Relaxed structures from a DFT study of atomic H adsorbed on Ru(0001) precovered with 1.9 hfac per nm²

They can include metastable forms and reference structures, such as a clean host or a free molecule. Learned potentials proposed many of the starting structures, and made any amorphous part.

A slab (C15F18H4O6Ru100), relaxed in rev-vdW-DF2 with the first 50 atoms held:
143
Lattice="13.5531 0 0 -6.7765 11.7373 0 0 0 25" pbc="T T F"
Ru 0 1.565 6
Ru 2.711 1.565 6
Ru 5.421 1.565 6
Ru 8.132 1.565 6
Ru 10.842 1.565 6
Ru -1.355 3.912 6
Ru 1.355 3.912 6
Ru 4.066 3.912 6
Ru 6.777 3.912 6
Ru 9.487 3.912 6
Ru -2.711 6.26 6
Ru 0 6.26 6
Ru 2.711 6.26 6
Ru 5.421 6.26 6
Ru 8.132 6.26 6
Ru -4.066 8.607 6
Ru -1.355 8.607 6
Ru 1.355 8.607 6
Ru 4.066 8.607 6
Ru 6.776 8.607 6
Ru -5.421 10.955 6
Ru -2.711 10.955 6
Ru 0 10.955 6
Ru 2.711 10.955 6
Ru 5.421 10.955 6
Ru 1.355 0.782 8.138
Ru 4.066 0.782 8.138
Ru 6.777 0.782 8.138
Ru 9.487 0.782 8.138
Ru 12.198 0.782 8.138
Ru 0 3.13 8.138
Ru 2.711 3.13 8.138
Ru 5.421 3.13 8.138
Ru 8.132 3.13 8.138
Ru 10.843 3.13 8.138
Ru -1.355 5.477 8.138
Ru 1.355 5.477 8.138
Ru 4.066 5.477 8.138
Ru 6.777 5.477 8.138
Ru 9.487 5.477 8.138
Ru -2.711 7.825 8.138
Ru 0 7.825 8.138
Ru 2.711 7.825 8.138
Ru 5.421 7.825 8.138
Ru 8.132 7.825 8.138
Ru -4.066 10.172 8.138
Ru -1.355 10.172 8.138
Ru 1.355 10.172 8.138
Ru 4.066 10.172 8.138
Ru 6.777 10.172 8.138
Ru 5.41 1.566 10.249
Ru 5.433 6.273 10.248
Ru 0.017 10.941 10.234
Ru 0.004 1.567 10.282
Ru 2.704 1.556 10.273
Ru 8.155 1.574 10.254
Ru 10.833 1.558 10.294
Ru -1.349 3.92 10.294
Ru 1.359 3.913 10.28
Ru 4.057 3.898 10.254
Ru 6.772 3.906 10.267
Ru 9.502 3.911 10.271
Ru 0.006 6.244 10.309
Ru -2.712 6.269 10.269
Ru 2.691 6.267 10.254
Ru 8.128 6.267 10.253
Ru -4.067 8.604 10.274
Ru -1.359 8.599 10.287
Ru 1.352 8.599 10.278
Ru 4.072 8.608 10.278
Ru 6.78 8.614 10.286
Ru -5.417 10.96 10.28
Ru -2.712 10.953 10.287
Ru 2.713 10.966 10.276
Ru 5.42 10.964 10.288
Ru 1.353 0.749 12.324
Ru 4.069 0.772 12.325
Ru 6.756 0.776 12.272
Ru 12.26 0.781 12.35
Ru -0.022 3.142 12.339
Ru 2.719 3.122 12.341
Ru 10.839 3.148 12.348
Ru 8.078 3.173 12.341
Ru 4.091 5.485 12.271
Ru 6.768 5.498 12.305
Ru 0.037 7.835 12.322
Ru 2.766 7.832 12.333
Ru -1.313 10.19 12.308
Ru 1.359 10.18 12.344
Ru 4.105 10.197 12.331
Ru 6.766 10.208 12.328
Ru 5.487 3.113 12.351
Ru -1.398 5.517 12.366
Ru 9.447 5.455 12.358
Ru 5.37 7.818 12.377
Ru 8.092 7.827 12.415
Ru -4.027 10.176 12.356
Ru 1.377 5.472 12.509
Ru -2.647 7.863 12.457
Ru 9.461 0.778 12.585
H 10.907 1.552 13.399
O 6.819 2.796 14.064
O -2.236 6.52 14.099
O 3.992 7.492 14.071
O -3.531 9.038 14.081
C 6.983 1.4 14.276
O 2.555 3.354 14.319
C 10.054 5.978 14.336
C 3.81 6.1 14.283
O 1.535 10.374 14.333
C -4.682 8.316 14.362
C 8.418 1.086 14.546
C 1.835 4.467 14.524
C 2.365 5.794 14.505
C 8.903 6.875 14.458
C 2.215 11.509 14.555
F 4.676 1.242 14.935
F -0.098 3.135 14.894
F 4.234 10.28 14.905
F 6.084 5.67 14.959
H 8.058 6.444 14.994
H 1.795 6.56 15.048
F 7.611 10.273 14.996
H 8.963 1.855 15.105
F 10.88 3.839 15.08
C 5.966 0.933 15.315
C 0.653 4.17 15.432
C 10.085 4.899 15.418
C 4.764 5.631 15.382
C 8.002 9.025 15.404
C 3.41 11.239 15.468
F -0.774 11.338 15.518
F -0.165 5.216 15.625
F 10.951 0.581 15.725
F 8.853 4.397 15.667
F 6.88 8.336 15.688
F 4.533 4.378 15.789
F 6.16 1.538 16.508
F 4.701 6.439 16.465
F 1.071 3.737 16.636
F -2.983 5.39 16.579
F -4.862 9.197 16.551
F 2.999 10.734 16.646

A slab (C15F18H4O6Ru100), relaxed in rev-vdW-DF2 with the first 50 atoms held:
143
Lattice="13.5531 0 0 -6.7765 11.7373 0 0 0 25" pbc="T T F"
Ru 0 1.565 6
Ru 2.711 1.565 6
Ru 5.421 1.565 6
Ru 8.132 1.565 6
Ru 10.842 1.565 6
Ru -1.355 3.912 6
Ru 1.355 3.912 6
Ru 4.066 3.912 6
Ru 6.777 3.912 6
Ru 9.487 3.912 6
Ru -2.711 6.26 6
Ru 0 6.26 6
Ru 2.711 6.26 6
Ru 5.421 6.26 6
Ru 8.132 6.26 6
Ru -4.066 8.607 6
Ru -1.355 8.607 6
Ru 1.355 8.607 6
Ru 4.066 8.607 6
Ru 6.776 8.607 6
Ru -5.421 10.955 6
Ru -2.711 10.955 6
Ru 0 10.955 6
Ru 2.711 10.955 6
Ru 5.421 10.955 6
Ru 1.355 0.782 8.138
Ru 4.066 0.782 8.138
Ru 6.777 0.782 8.138
Ru 9.487 0.782 8.138
Ru 12.198 0.782 8.138
Ru 0 3.13 8.138
Ru 2.711 3.13 8.138
Ru 5.421 3.13 8.138
Ru 8.132 3.13 8.138
Ru 10.843 3.13 8.138
Ru -1.355 5.477 8.138
Ru 1.355 5.477 8.138
Ru 4.066 5.477 8.138
Ru 6.777 5.477 8.138
Ru 9.487 5.477 8.138
Ru -2.711 7.825 8.138
Ru 0 7.825 8.138
Ru 2.711 7.825 8.138
Ru 5.421 7.825 8.138
Ru 8.132 7.825 8.138
Ru -4.066 10.172 8.138
Ru -1.355 10.172 8.138
Ru 1.355 10.172 8.138
Ru 4.066 10.172 8.138
Ru 6.777 10.172 8.138
Ru -0.001 1.55 10.249
Ru 9.502 3.918 10.248
Ru 2.699 10.963 10.248
Ru 2.71 1.557 10.267
Ru 5.419 1.557 10.282
Ru 8.121 1.567 10.263
Ru 10.844 1.565 10.263
Ru -1.348 3.921 10.262
Ru 1.36 3.897 10.264
Ru 4.073 3.892 10.285
Ru 6.79 3.925 10.265
Ru -2.719 6.268 10.286
Ru -0.005 6.267 10.282
Ru 2.69 6.266 10.284
Ru 5.436 6.274 10.284
Ru 8.14 6.26 10.265
Ru -4.067 8.601 10.288
Ru -1.35 8.611 10.288
Ru 1.35 8.614 10.265
Ru 4.051 8.611 10.264
Ru 6.785 8.606 10.283
Ru -0.005 10.943 10.285
Ru 5.426 10.944 10.262
Ru -5.408 10.957 10.285
Ru -2.713 10.957 10.288
Ru 6.791 0.764 12.328
Ru 9.481 0.812 12.338
Ru 12.178 0.756 12.337
Ru 10.876 3.121 12.338
Ru 5.493 3.175 12.335
Ru 1.363 5.391 12.332
Ru -1.374 5.474 12.327
Ru 4.068 5.476 12.283
Ru -2.667 7.833 12.337
Ru 5.346 7.859 12.331
Ru -4.076 10.13 12.338
Ru -1.384 10.202 12.338
Ru 6.789 10.19 12.326
Ru 1.319 0.735 12.418
Ru 4.089 0.819 12.354
Ru -0.031 3.115 12.367
Ru 8.166 3.107 12.365
Ru 2.773 3.155 12.434
Ru 6.723 5.518 12.442
Ru 9.553 5.466 12.421
Ru 0.024 7.791 12.353
Ru 2.708 7.759 12.434
Ru 8.092 7.822 12.355
Ru 1.332 10.227 12.421
Ru 4.069 10.208 12.363
H 10.842 1.568 13.425
O 3.316 1.834 14.059
O 1.885 4.231 14.074
O 6.245 4.206 14.074
O 7.601 6.643 14.059
O 1.292 7.945 14.059
O 4.082 7.996 14.075
C 0.757 3.449 14.327
C 7.487 3.619 14.325
C 3.966 9.364 14.325
C 2.109 1.213 14.355
C 8.744 5.91 14.356
C 1.354 9.301 14.357
C 0.891 1.998 14.45
C 8.676 4.462 14.45
C 2.64 9.969 14.45
H 0.074 1.514 14.99
H 9.504 3.998 14.991
F -3.482 7.813 15.02
F -0.957 9.492 15.025
F -3.697 10.839 15.01
H 2.626 10.918 14.99
F 6.38 1.658 15.116
F -0.387 5.388 15.118
F 6.221 9.397 15.106
C 2.303 0.148 15.435
C 7.36 2.55 15.407
C -0.104 4.093 15.409
C 9.565 6.611 15.439
C 0.337 9.66 15.441
C 4.957 9.793 15.403
F 8.518 1.859 15.577
F -1.281 3.436 15.58
F 4.97 11.141 15.574
F -2.945 5.863 15.847
F 0.46 10.939 15.846
F -5.644 11.366 15.85
F 2.931 0.676 16.507
F 8.794 6.877 16.514
F 0.498 8.862 16.517
F 7.044 3.106 16.599
F 0.535 4.089 16.601
F 4.642 9.239 16.595

A slab (C15F18H4O6Ru100), relaxed in rev-vdW-DF2 with the first 50 atoms held:
143
Lattice="13.5531 0 0 -6.7765 11.7373 0 0 0 25" pbc="T T F"
Ru 0 1.565 6
Ru 2.711 1.565 6
Ru 5.421 1.565 6
Ru 8.132 1.565 6
Ru 10.842 1.565 6
Ru -1.355 3.912 6
Ru 1.355 3.912 6
Ru 4.066 3.912 6
Ru 6.777 3.912 6
Ru 9.487 3.912 6
Ru -2.711 6.26 6
Ru 0 6.26 6
Ru 2.711 6.26 6
Ru 5.421 6.26 6
Ru 8.132 6.26 6
Ru -4.066 8.607 6
Ru -1.355 8.607 6
Ru 1.355 8.607 6
Ru 4.066 8.607 6
Ru 6.776 8.607 6
Ru -5.421 10.955 6
Ru -2.711 10.955 6
Ru 0 10.955 6
Ru 2.711 10.955 6
Ru 5.421 10.955 6
Ru 1.355 0.782 8.138
Ru 4.066 0.782 8.138
Ru 6.777 0.782 8.138
Ru 9.487 0.782 8.138
Ru 12.198 0.782 8.138
Ru 0 3.13 8.138
Ru 2.711 3.13 8.138
Ru 5.421 3.13 8.138
Ru 8.132 3.13 8.138
Ru 10.843 3.13 8.138
Ru -1.355 5.477 8.138
Ru 1.355 5.477 8.138
Ru 4.066 5.477 8.138
Ru 6.777 5.477 8.138
Ru 9.487 5.477 8.138
Ru -2.711 7.825 8.138
Ru 0 7.825 8.138
Ru 2.711 7.825 8.138
Ru 5.421 7.825 8.138
Ru 8.132 7.825 8.138
Ru -4.066 10.172 8.138
Ru -1.355 10.172 8.138
Ru 1.355 10.172 8.138
Ru 4.066 10.172 8.138
Ru 6.777 10.172 8.138
Ru 2.725 1.575 10.248
Ru -5.427 10.935 10.241
Ru 10.851 1.54 10.31
Ru -0.015 1.56 10.251
Ru 5.417 1.571 10.25
Ru 8.137 1.571 10.269
Ru -1.36 3.914 10.285
Ru 1.371 3.917 10.275
Ru 4.068 3.916 10.292
Ru 6.772 3.899 10.264
Ru 9.477 3.916 10.296
Ru -2.691 6.268 10.267
Ru 0.002 6.266 10.267
Ru 2.715 6.262 10.287
Ru 5.423 6.264 10.286
Ru 8.135 6.254 10.287
Ru -4.06 8.604 10.262
Ru -1.348 8.618 10.256
Ru 1.36 8.6 10.282
Ru 4.066 8.614 10.279
Ru 6.77 8.597 10.277
Ru -2.717 10.95 10.265
Ru 0.011 10.952 10.26
Ru 2.715 10.965 10.291
Ru 5.425 10.953 10.274
Ru 1.394 0.768 12.284
Ru 4.056 0.754 12.311
Ru 0.058 3.107 12.312
Ru 10.878 3.105 12.311
Ru 1.337 5.49 12.339
Ru 4.035 5.488 12.338
Ru 9.586 5.506 12.342
Ru 2.741 7.832 12.334
Ru 5.417 7.795 12.333
Ru 8.14 7.833 12.326
Ru -4.041 10.166 12.315
Ru -1.372 10.211 12.315
Ru 1.348 10.152 12.329
Ru 4.029 10.177 12.337
Ru 6.79 10.166 12.342
Ru 6.731 0.754 12.355
Ru 9.451 0.816 12.368
Ru 2.66 3.114 12.382
Ru 5.377 3.123 12.406
Ru -1.337 5.41 12.446
Ru 6.829 5.46 12.369
Ru -2.717 7.881 12.393
Ru 0.021 7.892 12.424
Ru 12.22 0.761 12.509
Ru 8.186 3.165 12.451
H 6.757 7.037 13.399
O 8.61 1.821 14.092
O 1.268 2.79 14.063
O 7.313 4.295 14.084
O 0.079 5.614 14.054
O -2.721 5.656 14.09
C 7.349 1.27 14.321
C 1.087 1.401 14.29
C -2.609 7.024 14.345
O 6.632 10.391 14.32
C 6.153 3.588 14.356
C 0.008 6.967 14.363
C -0.359 1.092 14.503
C 6.187 2.146 14.45
C -1.282 7.63 14.458
C 5.901 11.497 14.525
F 4.819 5.518 14.941
F 3.988 10.141 14.905
F 3.343 1.018 15.048
H 5.348 1.703 14.983
H -0.935 1.852 15.048
F 2.324 7.26 15.004
H -1.268 8.576 15.003
F 1.479 10.909 15.019
F 8.704 7.078 15.2
C 7.389 0.161 15.366
C 2.015 0.953 15.419
C 5.281 4.304 15.392
C -3.574 7.465 15.447
C 4.726 11.185 15.437
C 1.027 7.311 15.453
F -0.605 11.32 15.541
F 10.674 0.485 15.635
F -3.572 8.809 15.606
F 4.199 3.584 15.737
F -4.981 11.429 15.818
F 0.837 8.543 15.96
F 1.89 1.757 16.501
F 5.992 4.562 16.508
F 0.943 6.425 16.465
F 7.79 0.628 16.568
F -3.218 6.913 16.633
F 5.156 10.759 16.64
